DFT results

ωB97X-D3(BJ) predicts that gaseous WOBr3 (name: tribromooxotungsten) has a largest ∠Br–W–O of 117 °.